Relaxed structures from a DFT study of interstitial Mn in Al2SbAs (P-4m2)

They can include metastable forms and reference structures, such as a clean host or a free molecule. Learned potentials proposed many of the starting structures, and made any amorphous part.

A periodic cell (Al24As12MnSb12, charge +3, net moment 4 μB), relaxed in HSE06:
49
Lattice="-4.1789 -8.3578 -5.9181 4.1789 -8.3578 5.9181 -8.3578 4.1789 5.9181" pbc="T T T"
As -2.082 -10.468 -2.932
As -6.362 -6.267 -2.89
Al -2.102 -12.572 -1.606
Al -6.263 -8.388 -1.576
Al -2.096 -8.386 -1.597
Al -2.106 -4.154 -1.602
Al -6.258 -4.128 -1.606
Sb -4.17 -12.527 0.001
Sb -8.349 -8.358 0.008
Sb -4.175 -8.354 -0.003
Sb -12.531 -4.18 -0.003
Sb -8.385 -4.16 -0.026
Sb -4.187 -4.184 -0.01
Sb -0.019 -4.178 -0.01
Al -4.154 -10.442 1.59
Al 0.036 -10.42 1.626
Al -8.401 -6.271 1.61
Al -4.149 -6.268 1.581
Al -0.018 -6.269 1.612
Al -4.126 -2.093 1.578
Al 0.022 -2.115 1.642
Al -0.134 -14.627 1.718
Al -8.229 -2.081 1.707
As -2.073 -10.445 2.929
As 2.078 -6.27 2.949
As -6.27 -6.18 2.888
As -10.447 -2.089 2.937
As -6.267 -10.448 2.977
As 2.096 -10.428 2.984
As -2.094 -6.273 2.965
As -6.174 -2.088 3
As -2.072 -2.091 2.96
Al -6.288 -12.664 4.202
Al -6.268 -8.231 4.199
Al -2.059 -8.375 4.287
Al 2.07 -8.323 4.31
Al -2.063 -4.184 4.312
Al -6.25 -4.169 4.351
Al -6.267 -0.01 4.356
Mn -6.268 -10.443 5.931
Sb -8.337 -8.363 5.909
Sb -4.183 -8.368 5.882
Sb -0.001 -8.366 5.91
Sb -8.36 -4.175 5.9
Sb -4.145 -4.18 5.911
Al -4.227 -6.261 7.517
Al -0.012 -6.269 7.477
Al -4.204 -2.095 7.529
As -2.108 -6.359 8.811

A periodic cell (Al24As12MnSb12, charge -1, net moment 2 μB), relaxed in HSE06 with forces of up to 0.10 eV/Å left:
49
Lattice="-4.1789 -8.3578 -5.9181 4.1789 -8.3578 5.9181 -8.3578 4.1789 5.9181" pbc="T T T"
As -6.273 -6.271 -2.96
As -2.091 -10.441 -2.95
As -2.075 -6.266 -2.908
Al -2.063 -12.55 -1.622
Al -6.276 -8.359 -1.601
Al -2.085 -8.369 -1.584
Al -6.284 -4.17 -1.618
Al -2.099 -4.167 -1.584
Sb -4.185 -8.355 0.003
Sb 0.006 -8.376 0.015
Sb -8.362 -8.333 0.005
Sb -8.362 -4.157 0.002
Sb -4.201 -4.177 0.002
Sb -0.006 -4.163 0.014
Al 0.013 -14.632 1.649
Al -4.168 -10.458 1.577
Al 0.01 -10.469 1.612
Al -4.181 -6.264 1.598
Al -0.003 -6.268 1.588
Al -8.373 -6.242 1.603
Al -4.184 -2.086 1.592
Al 0.002 -2.073 1.613
Al -8.344 -2.076 1.659
As -6.27 -10.456 2.905
As -2.093 -10.447 2.95
As 2.089 -10.452 2.97
As -6.274 -6.265 2.956
As -2.086 -6.267 2.955
As -6.251 -2.088 2.987
As -2.096 -2.087 2.959
Al -6.271 -12.541 4.258
Al -6.251 -8.372 4.267
Al -2.094 -8.361 4.305
Al 2.101 -8.347 4.303
Al -6.268 -4.191 4.325
Al -2.087 -4.181 4.312
Al -6.276 0.011 4.327
Mn -6.263 -10.446 5.92
Sb -8.346 -8.367 5.92
Sb -4.168 -8.353 5.931
Sb 0.006 -8.36 5.904
Sb -4.174 -4.194 5.916
Sb 0.019 -4.188 5.898
Al -4.191 -6.274 7.526
Al 0.005 -6.272 7.497
Al -4.189 -2.088 7.488
As -2.083 -6.283 8.863
As -6.264 -2.091 8.858
Sb -4.175 -4.179 11.833

A periodic cell (Al24As12MnSb12, charge -3, net moment 2 μB), relaxed in HSE06:
49
Lattice="-4.1789 -8.3578 -5.9181 4.1789 -8.3578 5.9181 -8.3578 4.1789 5.9181" pbc="T T T"
Al -4.19 -7.38 -3.591
As -6.33 -6.101 -3.017
Mn -4.183 -9.477 -2.181
Al -6.229 -8.173 -1.68
Al -2.118 -8.186 -1.689
Al -1.925 -12.563 -1.568
Al -6.292 -4.111 -1.601
Al -2.068 -4.087 -1.639
Sb -4.143 -12.443 -0.078
Sb -0.049 -8.354 -0.038
Sb -8.308 -8.305 -0.034
Sb -8.389 -4.113 0
Sb -4.173 -4.137 -0.032
Sb 0.026 -12.815 0.149
Sb -4.145 -8.303 0.182
Al -0.014 -10.54 1.442
Al 0.003 -1.92 1.423
Al -0.011 -6.242 1.532
Al -4.154 -10.44 1.647
Al -8.365 -6.221 1.578
Al -4.19 -6.166 1.632
Al -8.35 -1.993 1.56
Al -4.179 -2.032 1.562
As -6.259 -10.383 2.941
As -2.039 -10.42 2.946
As -2.078 -6.256 2.939
As -6.259 -2.03 2.929
As -10.402 -1.932 2.901
As -10.412 -6.359 2.955
As -6.286 -6.209 2.963
As -2.139 -2.158 2.952
Al -6.256 -12.477 4.244
Al 2.049 -8.313 4.185
Al -6.399 -8.296 4.347
Al -2.074 -8.337 4.279
Al -2.101 -4.195 4.305
Al -6.297 -4.12 4.304
Al -6.246 0.056 4.298
Sb -4.19 -8.299 5.835
Sb 0.02 -8.297 5.887
Sb -4.189 -4.142 5.904
Sb -8.351 0.057 5.891
Al -4.193 -6.24 7.479
Al -0.015 -6.171 7.451
Al -4.161 -2.036 7.485
As -6.306 -6.226 8.791
As -2.088 -6.222 8.828
As -6.28 -2.045 8.796
Sb -4.212 -4.063 11.626

A periodic cell (Al24As12MnSb12, charge -2, net moment 3 μB), relaxed in HSE06 with forces of up to 0.11 eV/Å left:
49
Lattice="-4.1789 -8.3578 -5.9181 4.1789 -8.3578 5.9181 -8.3578 4.1789 5.9181" pbc="T T T"
Al -4.19 -7.378 -3.593
As -6.331 -6.105 -3.013
Mn -4.18 -9.497 -2.19
Al -6.218 -8.181 -1.676
Al -2.12 -8.192 -1.688
Al -1.929 -12.549 -1.565
Al -6.287 -4.108 -1.607
Al -2.075 -4.087 -1.641
Sb -4.143 -12.433 -0.07
Sb -0.046 -8.36 -0.042
Sb -8.308 -8.309 -0.042
Sb -8.383 -4.111 -0.008
Sb -4.175 -4.127 -0.033
Sb 0.019 -12.825 0.15
Sb -4.147 -8.291 0.172
Al -0.017 -10.547 1.433
Al 0.005 -1.934 1.415
Al -0.002 -6.248 1.526
Al -4.163 -10.416 1.642
Al -8.35 -6.219 1.564
Al -4.176 -6.161 1.627
Al -8.356 -1.997 1.561
Al -4.181 -2.03 1.559
As -6.27 -10.377 2.945
As -2.042 -10.415 2.942
As -10.385 -6.35 2.948
As -2.063 -6.255 2.942
As -2.146 -2.16 2.946
As -6.264 -2.028 2.927
As -10.405 -1.936 2.905
As -6.275 -6.207 2.962
Al 2.052 -8.314 4.193
Al -6.266 -12.48 4.255
Al -2.075 -8.336 4.283
Al -2.096 -4.191 4.306
Al -6.294 -4.117 4.311
Al -6.257 0.055 4.308
Al -6.394 -8.291 4.365
Sb -4.187 -8.303 5.843
Sb 0.02 -8.291 5.888
Sb -4.184 -4.146 5.902
Sb -8.361 0.045 5.893
Al -0.016 -6.167 7.45
Al -4.203 -6.242 7.478
Al -4.17 -2.04 7.477
As -6.314 -6.226 8.794
As -2.097 -6.225 8.826
As -6.281 -2.038 8.81
Sb -4.214 -4.069 11.636

A periodic cell (Al24As12MnSb12, charge -1, net moment 4 μB), relaxed in HSE06 with forces of up to 0.12 eV/Å left:
49
Lattice="-4.1789 -8.3578 -5.9181 4.1789 -8.3578 5.9181 -8.3578 4.1789 5.9181" pbc="T T T"
As -6.322 -6.277 -2.959
As -2.08 -6.272 -2.939
Al -2.103 -12.535 -1.616
Al -6.279 -8.364 -1.597
Al -2.082 -8.37 -1.588
Al -6.264 -4.176 -1.627
Al -2.084 -4.169 -1.603
Sb -0.018 -12.517 -0.003
Sb -4.188 -8.354 0.002
Sb -8.347 -8.349 0.023
Sb -8.348 -4.184 -0.017
Sb -4.18 -4.182 -0.017
Al -4.184 -10.451 1.599
Al 0.003 -10.432 1.611
Al -8.36 -6.254 1.608
Al -4.171 -6.257 1.585
Al -0.011 -6.265 1.6
Al -4.137 -2.092 1.577
Al 0.016 -2.097 1.599
Al -0.035 -14.599 1.657
Al -8.307 -2.114 1.663
As -2.095 -10.447 2.948
As -6.259 -6.196 2.945
As -6.265 -10.451 2.993
As 2.087 -10.443 2.965
As -10.442 -6.263 2.961
As -2.097 -6.266 2.964
As -6.198 -2.093 2.96
As -2.071 -2.088 2.957
Al -6.251 -12.622 4.238
Al -6.3 -8.288 4.25
Al -2.08 -8.363 4.302
Al 2.088 -8.342 4.299
Al -6.252 -4.152 4.334
Al -2.092 -4.176 4.318
Al -6.254 -0.03 4.333
Mn -6.268 -10.452 5.946
Sb -4.184 -8.366 5.907
Sb 0.007 -8.363 5.901
Sb -8.348 -4.173 5.925
Sb -4.167 -4.177 5.939
Sb -0.006 -4.181 5.919
Sb -8.353 -0.003 5.918
Al -4.21 -6.276 7.513
Al -0.029 -6.283 7.495
Al -4.175 -2.083 7.531
As -2.109 -6.354 8.853
As -6.271 -2.081 8.87
Sb -4.174 -4.179 11.828

A periodic cell (Al24As12MnSb12, net moment 5 μB), relaxed in HSE06:
49
Lattice="-4.1789 -8.3578 -5.9181 4.1789 -8.3578 5.9181 -8.3578 4.1789 5.9181" pbc="T T T"
As -6.323 -6.273 -2.947
As -2.081 -6.268 -2.924
Al -2.099 -12.539 -1.617
Al -6.276 -8.365 -1.591
Al -2.082 -8.377 -1.581
Al -6.27 -4.168 -1.617
Al -2.089 -4.158 -1.593
Sb -4.177 -12.535 -0.001
Sb -0.009 -12.526 -0.013
Sb -8.349 -8.352 0.02
Sb -4.185 -8.356 0.003
Sb -8.363 -4.17 -0.02
Sb -4.185 -4.176 -0.012
Sb 0.001 -4.176 0.003
Al -4.182 -10.45 1.595
Al 0.008 -10.441 1.599
Al -8.363 -6.25 1.593
Al -4.168 -6.257 1.579
Al -0.012 -6.266 1.592
Al -4.141 -2.088 1.579
Al 0.017 -2.089 1.599
Al -0.042 -14.605 1.666
Al -8.303 -2.103 1.678
As -2.089 -10.449 2.942
As -6.262 -6.197 2.932
As -6.268 -10.454 2.991
As -10.438 -6.265 2.96
As -2.095 -6.266 2.961
As -6.2 -2.093 2.974
As -2.07 -2.086 2.957
Al -6.269 -12.627 4.236
Al -6.287 -8.282 4.242
Al -2.079 -8.365 4.298
Al 2.084 -8.344 4.296
Al -6.249 -4.16 4.34
Al -2.084 -4.176 4.317
Al -6.258 -0.024 4.339
Sb -4.181 -8.376 5.9
Sb 0.006 -8.366 5.899
Sb -8.347 -4.177 5.924
Sb -4.16 -4.182 5.934
Mn -6.277 -10.451 6.008
Al -4.204 -6.284 7.501
Al -0.02 -6.282 7.484
Al -4.179 -2.089 7.521
As -2.104 -6.351 8.842
As -6.267 -6.266 8.875
As -6.273 -2.085 8.865
Sb -4.183 -4.176 11.826

A periodic cell (Al24As12MnSb12, charge +2, net moment 5 μB), relaxed in DD-RSH-CAM:
49
Lattice="-4.1789 -8.3578 -5.9181 4.1789 -8.3578 5.9181 -8.3578 4.1789 5.9181" pbc="T T T"
As -2.09 -10.465 -2.948
As -6.364 -6.271 -2.883
Al -2.11 -12.562 -1.615
Al -6.266 -8.393 -1.575
Al -2.093 -8.384 -1.608
Al -2.098 -4.156 -1.616
Al -6.256 -4.135 -1.606
Sb -4.173 -12.522 0.01
Sb -0.006 -12.53 -0.001
Sb -8.342 -8.361 0.025
Sb -4.171 -8.357 0
Sb -0.008 -8.353 -0.011
Sb -8.359 -4.176 -0.001
Sb -4.176 -4.185 -0.012
Sb -0.023 -4.181 -0.005
Sb -0.021 -0.011 0.003
Al -4.158 -10.439 1.594
Al 0.02 -10.42 1.598
Al -8.392 -6.276 1.604
Al -4.145 -6.267 1.572
Al -0.022 -6.27 1.584
Al -4.126 -2.096 1.572
Al 0.012 -2.115 1.611
Al -0.155 -14.627 1.689
Al -8.208 -2.083 1.693
As -2.075 -10.443 2.938
As 2.07 -6.268 2.943
As -6.26 -6.18 2.896
As -10.449 -2.09 2.921
As -6.268 -10.448 2.994
As 2.087 -10.431 2.965
As -2.088 -6.267 2.963
As -6.162 -2.091 3.015
As -2.07 -2.095 2.96
Al -6.284 -12.673 4.224
Al -6.263 -8.22 4.222
Al -2.058 -8.365 4.284
Al 2.063 -8.332 4.296
Al -2.07 -4.181 4.314
Al -6.249 -4.172 4.366
Al -6.264 -0.012 4.37
Mn -6.271 -10.443 5.932
Sb -4.155 -8.358 5.907
Sb 0 -8.365 5.916
Sb -4.142 -4.173 5.93
Al -4.22 -6.257 7.508
Al -0.011 -6.268 7.474
Al -4.204 -2.092 7.527
As -2.103 -6.36 8.822

A periodic cell (Al24As12MnSb12, net moment 3 μB), relaxed in DD-RSH-CAM with forces of up to 0.13 eV/Å left:
49
Lattice="-4.1789 -8.3578 -5.9181 4.1789 -8.3578 5.9181 -8.3578 4.1789 5.9181" pbc="T T T"
As -2.09 -10.437 -2.958
As -6.347 -6.27 -2.915
Al -2.089 -12.542 -1.624
Al -6.278 -8.377 -1.583
Al -2.095 -8.37 -1.592
Al -6.267 -4.152 -1.615
Al -2.113 -4.161 -1.609
Sb -4.167 -12.531 -0.002
Sb -4.187 -8.356 0.011
Sb -0.006 -8.363 0.004
Sb -8.352 -8.348 0.028
Sb -8.363 -4.157 -0.016
Sb -4.188 -4.172 -0.006
Sb -0.022 -4.17 -0.007
Al -4.179 -10.45 1.604
Al 0.016 -10.455 1.598
Al -4.158 -6.255 1.58
Al -0.018 -6.261 1.578
Al -8.382 -6.241 1.591
Al -4.137 -2.089 1.582
Al 0.013 -2.086 1.598
Al -0.104 -14.616 1.684
Al -8.237 -2.097 1.711
As -2.081 -10.448 2.939
As 2.075 -6.258 2.941
As -6.27 -6.168 2.911
As -6.269 -10.457 3.001
As 2.087 -10.443 2.964
As -2.088 -6.263 2.966
As -10.438 -2.09 2.968
As -6.171 -2.097 3.016
As -2.069 -2.087 2.959
Al -6.272 -12.678 4.21
Al -6.269 -8.238 4.215
Al -2.073 -8.367 4.293
Al 2.089 -8.332 4.291
Al -2.079 -4.176 4.318
Al -6.25 -4.168 4.367
Al -6.267 -0.019 4.357
Sb -8.356 -8.358 5.902
Sb -4.17 -8.38 5.905
Sb 0.014 -8.37 5.896
Sb -4.149 -4.186 5.943
Mn -6.266 -10.459 5.98
Al -4.216 -6.29 7.503
Al -0.009 -6.284 7.466
Al -4.186 -2.086 7.528
As -2.099 -6.384 8.814
Sb -4.18 -4.18 11.824

A periodic cell (Al24As12MnSb12, charge +3, net moment 4 μB), relaxed in DD-RSH-CAM:
49
Lattice="-4.1789 -8.3578 -5.9181 4.1789 -8.3578 5.9181 -8.3578 4.1789 5.9181" pbc="T T T"
As -2.084 -10.466 -2.937
As -6.364 -6.27 -2.887
Al -2.101 -12.567 -1.611
Al -6.268 -8.39 -1.575
Al -2.091 -8.383 -1.603
Al -2.1 -4.157 -1.608
Al -6.259 -4.131 -1.607
Sb -4.171 -12.526 -0.004
Sb -8.35 -8.362 0.01
Sb -4.173 -8.355 -0.009
Sb -8.368 -4.178 -0.02
Sb -4.183 -4.183 -0.016
Sb -0.019 -4.182 -0.01
Sb -0.015 -0.016 0
Al -4.157 -10.441 1.6
Al 0.032 -10.416 1.623
Al -8.399 -6.276 1.61
Al -4.149 -6.268 1.587
Al -0.016 -6.27 1.611
Al -4.125 -2.094 1.586
Al 0.02 -2.119 1.64
Al -0.142 -14.625 1.714
Al -8.217 -2.082 1.705
As -2.073 -10.444 2.931
As 2.077 -6.27 2.949
As -6.27 -6.177 2.887
As -10.446 -2.089 2.935
As -6.27 -10.449 2.979
As 2.093 -10.431 2.977
As -2.091 -6.27 2.963
As -6.169 -2.088 3.007
As -2.07 -2.093 2.962
Al -6.288 -12.672 4.208
Al -6.266 -8.223 4.204
Al -2.06 -8.37 4.284
Al 2.07 -8.329 4.303
Al -2.068 -4.184 4.312
Al -6.249 -4.17 4.353
Al -6.266 -0.009 4.359
Mn -6.269 -10.443 5.93
Sb -4.164 -8.354 5.887
Sb 0 -8.366 5.905
Sb -8.355 -8.347 5.911
Sb -8.36 -4.171 5.9
Sb -4.146 -4.174 5.912
Al -4.225 -6.256 7.515
Al -0.013 -6.269 7.484
Al -4.203 -2.095 7.532
As -2.11 -6.361 8.811

A periodic cell (Al24As12MnSb12, charge -1, net moment 2 μB), relaxed in DD-RSH-CAM with forces of up to 0.11 eV/Å left:
49
Lattice="-4.1789 -8.3578 -5.9181 4.1789 -8.3578 5.9181 -8.3578 4.1789 5.9181" pbc="T T T"
As -2.088 -10.442 -2.943
As -6.336 -6.274 -2.908
Al -2.071 -12.556 -1.625
Al -6.288 -8.375 -1.574
Al -2.103 -8.361 -1.606
Al -6.28 -4.155 -1.598
Al -2.12 -4.177 -1.619
Sb -4.155 -12.543 -0.016
Sb 0 -12.523 0.013
Sb -4.185 -8.358 0.01
Sb -0.018 -8.372 0.003
Sb -8.367 -8.334 0.033
Sb -8.359 -4.155 0.019
Sb -4.187 -4.174 0.004
Sb -0.032 -4.168 -0.001
Al -4.17 -10.465 1.584
Al -0.005 -10.451 1.617
Al -4.161 -6.26 1.59
Al -0.009 -6.27 1.578
Al -8.372 -6.238 1.617
Al -4.146 -2.086 1.592
Al 0.016 -2.079 1.603
Al -0.109 -14.609 1.666
Al -8.233 -2.089 1.693
As -6.27 -10.445 2.932
As -6.257 -6.186 2.938
As -10.442 -2.09 2.922
As -2.098 -10.445 2.96
As 2.083 -10.447 2.97
As -2.08 -6.273 2.963
As -6.183 -2.093 3.027
As -2.07 -2.086 2.968
Al -6.239 -12.632 4.186
Al -6.269 -8.276 4.218
Al -2.088 -8.366 4.315
Al 2.101 -8.338 4.302
Al -2.079 -4.186 4.312
Al -6.263 -4.18 4.36
Al -6.276 -0.01 4.357
Sb -8.332 -12.527 5.913
Mn -6.259 -10.436 5.876
Sb -4.177 -8.361 5.935
Sb 0.016 -8.368 5.904
Sb -4.159 -4.2 5.925
Al -4.213 -6.283 7.52
Al -0.005 -6.279 7.477
Al -4.187 -2.096 7.502
As -2.096 -6.367 8.83
As -6.27 -2.093 8.854

A periodic cell (Al24As12MnSb12, charge -3, net moment 2 μB), relaxed in DD-RSH-CAM:
49
Lattice="-4.1789 -8.3578 -5.9181 4.1789 -8.3578 5.9181 -8.3578 4.1789 5.9181" pbc="T T T"
Al -4.192 -7.404 -3.579
As -6.338 -6.106 -3.037
Mn -4.173 -9.629 -2.094
Al -6.269 -8.166 -1.682
Al -2.069 -8.178 -1.668
Al -1.881 -12.557 -1.569
Al -6.312 -4.117 -1.619
Al -2.079 -4.088 -1.647
Sb -4.136 -12.404 -0.111
Sb -4.194 -4.137 -0.058
Sb -8.316 -8.317 -0.032
Sb -0.028 -8.346 -0.006
Sb -8.394 -4.121 0
Sb 0.037 -12.847 0.181
Sb -4.141 -8.24 0.207
Al -0.017 -10.55 1.443
Al 0.018 -1.96 1.383
Al 0 -6.228 1.547
Al -4.241 -2.036 1.524
Al -4.152 -10.407 1.641
Al -8.298 -6.231 1.568
Al -8.368 -1.997 1.554
Al -4.17 -6.116 1.668
As -6.253 -10.382 2.948
As -2.042 -10.419 2.943
As -10.317 -6.378 2.934
As -2.219 -2.163 2.902
As -6.286 -2.033 2.928
As -10.42 -1.936 2.897
As -6.258 -6.203 2.986
As -2.058 -6.24 2.955
Al 2.042 -8.309 4.185
Al -6.269 -12.473 4.257
Al -2.079 -8.334 4.27
Al -2.121 -4.165 4.291
Al -6.294 -4.11 4.318
Al -6.239 0.063 4.278
Al -6.403 -8.3 4.361
Sb -4.191 -8.298 5.838
Sb 0.008 -8.283 5.876
Sb -4.187 -4.14 5.914
Sb -8.348 0.031 5.861
Al -0.026 -6.147 7.428
Al -4.205 -6.24 7.482
Al -4.157 -2.04 7.493
As -6.314 -6.224 8.797
As -2.092 -6.206 8.82
As -6.271 -2.039 8.808
Sb -4.226 -4.061 11.639

A periodic cell (Al24As12MnSb12, charge -3, net moment 4 μB), relaxed in DD-RSH-CAM with forces of up to 0.11 eV/Å left:
49
Lattice="-4.1789 -8.3578 -5.9181 4.1789 -8.3578 5.9181 -8.3578 4.1789 5.9181" pbc="T T T"
Al -4.232 -7.38 -3.526
As -6.351 -6.078 -3.04
As -2.12 -6.116 -3.003
Mn -4.193 -9.72 -1.995
Al -6.275 -8.174 -1.717
Al -2.086 -8.196 -1.671
Al -1.911 -12.515 -1.624
Al -6.303 -4.099 -1.622
Al -2.099 -4.084 -1.631
Sb -4.136 -12.365 -0.118
Sb -0.029 -8.391 -0.02
Sb -8.301 -8.316 -0.048
Sb -8.387 -4.118 -0.016
Sb -4.204 -4.11 -0.047
Sb 0.015 -12.823 0.123
Sb -4.142 -8.162 0.203
Al 0.014 -2.107 1.405
Al -0.009 -10.567 1.465
Al -4.311 -2.025 1.55
Al -4.156 -10.346 1.615
Al 0.041 -6.285 1.551
Al -8.234 -6.226 1.55
Al -8.432 -2.019 1.562
Al -4.127 -6.058 1.696
As -10.331 -6.346 2.823
As -2.219 -2.16 2.831
As -2.057 -10.394 2.934
As -2.016 -6.23 2.947
As -6.351 -2.042 2.927
As -6.244 -10.363 2.959
As -6.212 -6.188 2.981
Al -6.279 -12.481 4.273
Al -2.093 -8.317 4.271
Al 2.076 -8.331 4.254
Al -6.293 -4.11 4.315
Al -2.11 -4.143 4.268
Al -6.217 0.062 4.264
Al -6.384 -8.272 4.353
Sb -8.337 -0.048 5.832
Sb -4.196 -8.305 5.857
Sb -0.01 -8.286 5.885
Sb -4.176 -4.123 5.898
Al -0.027 -6.149 7.414
Al -4.19 -6.228 7.469
Al -4.137 -2.028 7.495
As -6.288 -6.215 8.811
As -2.092 -6.201 8.828
As -6.235 -2.065 8.835
Sb -4.197 -4.148 11.736

A periodic cell (Al24As12MnSb12, charge -2, net moment 3 μB), relaxed in DD-RSH-CAM with forces of up to 0.11 eV/Å left:
49
Lattice="-4.1789 -8.3578 -5.9181 4.1789 -8.3578 5.9181 -8.3578 4.1789 5.9181" pbc="T T T"
Al -4.212 -7.376 -3.553
As -6.344 -6.101 -3.031
Mn -4.178 -9.7 -2.03
Al -6.274 -8.175 -1.679
Al -2.075 -8.185 -1.66
Al -1.896 -12.523 -1.614
Al -6.306 -4.1 -1.626
Al -2.102 -4.089 -1.639
Sb -4.13 -12.37 -0.118
Sb -4.203 -4.104 -0.052
Sb -0.02 -8.384 -0.017
Sb -8.322 -8.325 -0.035
Sb -8.386 -4.113 -0.013
Sb 0.01 -12.843 0.145
Sb -4.152 -8.172 0.192
Al -0.01 -10.57 1.449
Al 0.016 -2.075 1.377
Al 0.035 -6.278 1.55
Al -8.252 -6.221 1.546
Al -4.275 -2.014 1.535
Al -4.165 -10.348 1.619
Al -8.404 -2.012 1.564
Al -4.139 -6.073 1.682
As -10.32 -6.354 2.847
As -2.051 -10.399 2.927
As -2.213 -2.167 2.853
As -6.317 -2.03 2.926
As -10.458 -1.946 2.91
As -6.257 -10.363 2.958
As -6.23 -6.192 2.982
As -2.025 -6.239 2.951
Al 2.067 -8.328 4.238
Al -6.274 -12.478 4.275
Al -2.095 -8.327 4.277
Al -2.111 -4.157 4.275
Al -6.287 -4.104 4.319
Al -6.241 0.064 4.276
Al -6.389 -8.279 4.372
Sb -8.353 -0.045 5.842
Sb -4.196 -8.305 5.858
Sb -0.003 -8.265 5.879
Sb -4.174 -4.134 5.902
Al -0.026 -6.133 7.421
Al -4.203 -6.235 7.476
Al -4.149 -2.044 7.493
As -6.305 -6.221 8.808
As -2.096 -6.201 8.82
As -6.246 -2.057 8.836
Sb -4.204 -4.122 11.712

A periodic cell (Al24As12MnSb12, charge -1, net moment 4 μB), relaxed in DD-RSH-CAM:
49
Lattice="-4.1789 -8.3578 -5.9181 4.1789 -8.3578 5.9181 -8.3578 4.1789 5.9181" pbc="T T T"
As -2.082 -10.436 -2.943
As -6.404 -6.266 -2.892
Al -2.096 -12.548 -1.608
Al -6.293 -8.372 -1.569
Al -2.111 -8.345 -1.612
Al -2.107 -4.176 -1.644
Al -6.282 -4.147 -1.598
Sb -4.177 -12.536 0.018
Sb -0.015 -8.351 -0.008
Sb -4.192 -8.345 0.019
Sb -4.172 -4.168 -0.025
Sb -0.024 -4.177 -0.013
Sb -8.38 -4.136 -0.008
Sb -8.346 -8.347 0.069
Al 0.002 -10.454 1.581
Al -4.201 -10.445 1.617
Al -0.021 -6.262 1.584
Al -8.375 -6.212 1.599
Al -4.16 -6.232 1.579
Al -4.094 -2.091 1.58
Al 0.027 -2.086 1.598
Al -0.169 -14.628 1.681
Al -8.193 -2.075 1.724
As -2.087 -10.452 2.933
As -6.266 -6.082 2.904
As -10.452 -2.088 2.908
As -6.268 -10.453 3.038
As -2.092 -6.26 2.97
As 2.073 -6.263 2.95
As -6.109 -2.1 3.016
As -2.045 -2.085 2.972
Al -6.28 -12.724 4.178
Al -6.251 -8.182 4.174
Al -2.069 -8.37 4.29
Al 2.091 -8.35 4.284
Al -2.081 -4.177 4.328
Al -6.231 -4.136 4.383
Al -6.246 -0.055 4.371
Mn -6.269 -10.456 5.922
Sb -8.344 -8.366 5.898
Sb -4.173 -8.396 5.888
Sb 0.02 -8.377 5.891
Sb -4.14 -4.194 5.973
Al -4.21 -6.328 7.503
Al -0.038 -6.305 7.472
Al -4.17 -2.093 7.56
As -2.111 -6.464 8.817
As -6.278 -6.273 8.859
Sb -4.179 -4.178 11.826

A periodic cell (Al24As12MnSb12, net moment 5 μB), relaxed in DD-RSH-CAM:
49
Lattice="-4.1789 -8.3578 -5.9181 4.1789 -8.3578 5.9181 -8.3578 4.1789 5.9181" pbc="T T T"
As -2.078 -10.458 -2.943
As -6.429 -6.271 -2.896
Al -2.11 -12.55 -1.597
Al -6.292 -8.381 -1.576
Al -2.089 -8.363 -1.611
Al -2.068 -4.172 -1.637
Al -6.275 -4.148 -1.605
Sb -0.007 -12.54 -0.001
Sb -4.183 -8.345 -0.005
Sb -8.36 -4.163 -0.004
Sb -4.157 -4.184 -0.049
Sb -8.34 -8.358 0.062
Al -4.189 -10.439 1.597
Al -0.002 -10.428 1.586
Al -0.012 -6.264 1.594
Al -8.371 -6.244 1.606
Al -4.157 -6.244 1.569
Al -4.084 -2.1 1.554
Al 0.033 -2.106 1.598
Al -0.179 -14.628 1.711
Al -8.184 -2.076 1.705
As -2.095 -10.445 2.935
As 2.071 -10.437 2.949
As -6.255 -6.127 2.909
As -10.445 -2.092 2.904
As -6.266 -10.447 3.017
As -2.093 -6.264 2.963
As 2.082 -6.265 2.959
As -6.099 -2.094 2.99
As -2.044 -2.093 2.958
Al -6.284 -12.684 4.206
Al -6.27 -8.208 4.2
Al -2.077 -8.365 4.292
Al 2.087 -8.346 4.295
Al -2.094 -4.177 4.323
Al -6.234 -4.142 4.357
Al -6.234 -0.045 4.36
Sb -4.174 -8.366 5.896
Sb 0.009 -8.366 5.89
Sb 4.167 -8.356 5.921
Sb -8.357 -4.163 5.907
Sb -0.015 -4.179 5.931
Sb -8.354 -0.008 5.908
Mn -6.269 -10.447 5.957
Sb -4.157 -4.189 5.963
Al -4.224 -6.295 7.514
Al -0.068 -6.291 7.482
Al -4.177 -2.099 7.549
As -2.131 -6.412 8.842

A periodic cell (Al24As12MnSb12, charge +1, net moment 4 μB), relaxed in DD-RSH-CAM with forces of up to 0.12 eV/Å left:
49
Lattice="-4.1789 -8.3578 -5.9181 4.1789 -8.3578 5.9181 -8.3578 4.1789 5.9181" pbc="T T T"
As -2.084 -10.465 -2.942
As -6.399 -6.271 -2.89
Al -2.106 -12.561 -1.604
Al -6.281 -8.389 -1.575
Al -2.09 -8.376 -1.61
Al -2.083 -4.159 -1.626
Al -6.264 -4.137 -1.605
Sb -4.184 -12.53 0.008
Sb -0.002 -12.54 -0.001
Sb -8.345 -8.357 0.043
Sb -4.178 -8.35 -0.006
Sb -8.357 -4.165 -0.004
Sb -4.166 -4.185 -0.031
Sb -0.011 -4.184 -0.008
Al -4.174 -10.439 1.592
Al 0.011 -10.427 1.591
Al -8.386 -6.258 1.604
Al -4.153 -6.257 1.571
Al -0.014 -6.268 1.588
Al -4.106 -2.098 1.561
Al 0.025 -2.107 1.602
Al -0.175 -14.627 1.701
Al -8.188 -2.079 1.699
As -2.086 -10.444 2.934
As -6.261 -6.161 2.906
As -10.447 -2.09 2.912
As -6.265 -10.448 3.002
As 2.079 -10.43 2.958
As -2.09 -6.265 2.962
As 2.079 -6.268 2.951
As -6.131 -2.091 3.004
As -2.057 -2.093 2.955
Al -6.284 -12.673 4.215
Al -6.264 -8.222 4.211
Al -2.067 -8.366 4.287
Al 2.076 -8.336 4.298
Al -2.085 -4.179 4.318
Al -6.244 -4.161 4.36
Al -6.252 -0.024 4.364
Sb -4.163 -8.366 5.9
Sb 0.004 -8.364 5.903
Sb 4.164 -8.356 5.919
Sb -8.361 -4.17 5.907
Sb -4.153 -4.184 5.946
Mn -6.266 -10.448 5.975
Al -4.224 -6.278 7.51
Al -0.042 -6.278 7.476
Al -4.188 -2.096 7.534
As -2.118 -6.379 8.834
